| formula | space group | method | average volume per atom [Å^3/atom] |
|---|---|---|---|
| InAlBAs3 | Cm | r2SCAN | 21.1 |